Within r²SCAN+U, Sr6YFe(BO3)6 (R-3) is found to have an elastic constant (C15) of 7.6 GPa.
ScGaSi (Cmcm) was studied in r2SCAN, where its resistivity times mean free path along worst axis equals 19.9 ×10⁻¹⁶ Ω m².
Fe3Ni3Pd2 (Pmmm) was studied in r2SCAN, where its elastic constant (C44) equals 112 GPa, its elastic constant (C55) equals 115 GPa and its elastic constant (C66) equals 113 GPa.
Within r2SCAN, Cs2GeP4O13 (P-1) is found to have an electron mass (at 13° from a) of 0.63 m_e, an electron mass (at 20° from the normal to the ac plane) of 0.82 m_e and an electron mass (at 13° from the normal to the ab plane) of 1.2 m_e.
Within r²SCAN+rVV10, C$_{11}$H$_{18}$N$_4$S$_3$ (P2$_1$, monoclinic) is found to have a bulk over shear modulus of 2.04, a longitudinal sound speed of 3.49 km/s, a transverse sound speed of 1.90 km/s, a mean sound speed of 2.12 km/s, a Debye temperature of 299 K and a minimum lattice thermal conductivity of 0.91 W/(m K).
Within r2SCAN, Fe8 V4 Y1 (I4/mmm, tetragonal) is found to have a plasma frequency of 2.47 eV, a rms Fermi velocity of 2.48 ×10⁵ m/s, a resistivity times mean free path of 22.0 ×10⁻¹⁶ Ω m², a lowest plasma frequency of 2.27 eV, a highest plasma frequency of 2.82 eV and a resistivity times mean free path along best axis of 18.0 ×10⁻¹⁶ Ω m².
N1 Sc2 Sn1 Y1 (P4/mmm, tetragonal) was studied in r2SCAN, where its interband ε2 (3 eV) equals 13 and its interband ε2 (5 eV) equals 9.5.
F5 Rh1 Sr1 (C2/c, monoclinic) was studied in r2SCAN, where its formation energy equals -2.82 eV/atom.
Within r2SCAN, Y4Mg3Ir2 (P2/m) is found to have a formation energy of -0.49 eV/atom.
VCuSn2 (P4/nmm) was studied in r2SCAN, where its density equals 7.84 g/cm³.
Within r2SCAN, Os2 Pr1 (P6$_3$/mmc, hexagonal) is found to have an interband ε2 (0.5 eV) of 65, an interband ε2 (0.75 eV) of 69, an interband ε2 (1 eV) of 53, an interband ε2 (1.25 eV) of 43, an interband ε2 (1.5 eV) of 40 and an interband ε2 (2 eV) of 34.
Ca1 Cl8 Na3 Tl3 (R$\bar{3}$m, rhombohedral) was studied in r²SCAN+rVV10, where its electron density of states mass equals 0.61 m_e, its effective density of conduction states at 300 K equals 1.2e+19 per cm³, its distance to the next conduction band equals 0.80 eV, its hole mass equals 1.0 m_e, its hole density of states mass equals 1.5 m_e and its effective density of valence states at 300 K equals 4.6e+19 per cm³.
Within r2SCAN, Y2RhIrAl (Imm2) is found to have a reflectance (450 nm) of 44 %, a reflectance (550 nm) of 44 %, a reflectance (633 nm) of 51 % and a reflectance (650 nm) of 52 %.
CsKHfSe3 (C2/c) was studied in r²SCAN+rVV10, where its nearest neighbours (Hf–Se) equals 2.48 Å, its nearest neighbours (K–Se) equals 3.12 Å and its nearest neighbours (Cs–Se) equals 3.64 Å.
Within r2SCAN, ZrIrGa (Pnma) is found to have a nearest neighbours (Ir–Ga) of 2.53 Å and a nearest neighbours (Zr–Ir) of 2.65 Å.
orthorhombic NbO(PO4) (Pnma) was studied in r2SCAN, where its distance to the next valence band equals 0.00 eV.
Bi2FeO6 (P42/mnm) was studied in r²SCAN+U (remark: metallic, and in good metals electrons carry most of the heat), where its bulk over shear modulus equals 2.46, its longitudinal sound speed equals 5.48 km/s, its transverse sound speed equals 2.82 km/s, its mean sound speed equals 3.15 km/s, its Debye temperature equals 398 K and its minimum lattice thermal conductivity equals 1.1 W/(m K).
Within r²SCAN+U, Br6 Cs1 Li1 U1 (P$\bar{3}$1c, trigonal) is found to have a field gradient Vzz (Cs) of -4.76 ×10²¹ V/m², a field gradient's asymmetry (Cs) of 0.00, a quadrupole coupling size (Cs) of 0.395 MHz, a highest NQR line (Cs) of 0.085 MHz, a field gradient Vzz (Li) of -0.007 ×10²¹ V/m² and a field gradient's asymmetry (Li) of 0.00.
Within r2SCAN, Ni4 Sb3 Sn1 Sr2 (P$\bar{4}$m2, tetragonal) is found to have a reflectance (450 nm) of 31 %, a reflectance (550 nm) of 39 %, a reflectance (633 nm) of 49 % and a reflectance (650 nm) of 50 %.
Within r2SCAN, Co2 Sc1 Sn2 (Pmmn, orthorhombic) is found to have a mean Bader charge (Sc) of 1.48 e, a mean Bader charge (Co) of -0.67 e and a mean Bader charge (Sn) of -0.07 e.
Sr2Mg6Si3 (P-62m) was studied in r2SCAN, where its volume equals 24.5 Å³/atom.
Bi1 Ga2 Sc8 (C2/m, monoclinic) was studied in r2SCAN, where its elastic constant (C44) equals 47.1 GPa, its elastic constant (C55) equals 21.8 GPa, its elastic constant (C66) equals 54.6 GPa, its elastic constant (C15) equals -1.6 GPa, its elastic constant (C25) equals 11.1 GPa and its elastic constant (C35) equals -16.2 GPa.
Within r²SCAN+rVV10, C$_8$H$_9$ClO$_2$ (Pnma, orthorhombic) is found to have a nearest neighbours (C–H) of 1.08 Å, a nearest neighbours (C–O) of 1.35 Å, a nearest neighbours (C–C) of 1.38 Å and a nearest neighbours (C–Cl) of 1.75 Å.
dicopper tin trisulfide (Imm2, orthorhombic) was studied in r2SCAN, where its elastic constant (C44) equals 41.8 GPa, its elastic constant (C55) equals 40.3 GPa and its elastic constant (C66) equals 17.6 GPa.
Ag6 In1 Zn1 (P4/mmm, tetragonal) was studied in r2SCAN, where its interband ε2 (3 eV) equals 3.7 and its interband ε2 (5 eV) equals 3.5.
Bi1 Co1 O6 Ru1 (P312, trigonal) was studied in HSE06, where its sizes of the largest moments within atomic spheres (Ru) equals 1.45 μB.
Within r²SCAN+rVV10, CoSe (Pmmn) is found to have a formation energy of -0.20 eV/atom. Measurements on CoSe (P63/mmc) find a formation enthalpy of -14.6 kcal/mol, or -0.317 eV/atom (298 K).
Ag1 Ga2 Nb1 (P4/mmm, tetragonal) was studied in r2SCAN, where its bulk modulus equals 139 GPa.
Within r2SCAN, B1 Si1 Y1 (P$\bar{6}$m2, hexagonal) is found to have a states at the Fermi level per eV per atom of its element (Y 4d) of 0.23, a states at the Fermi level per eV per atom of its element (Si 3p) of 0.076 and a states at the Fermi level per eV per atom of its element (B 2p) of 0.10.
Within r2SCAN, Bi1 Eu1 O8 V2 (I$\bar{4}$m2, tetragonal) is found to have an energy above hull of 2 meV/atom, a cohesive energy of 5.59 eV/atom, a density of 5.78 g/cm³ and a formation energy with spin-orbit coupling of -2.504 eV/atom.
Within r²SCAN+U+rVV10, Br3 In1 V1 (Pnma, orthorhombic) is found to have a distance to the next valence band of its spin of 0.00 eV.
Eu2O2Cl (P-3m1) was studied in r2SCAN, where its theoretical band gap equals 0.00 eV.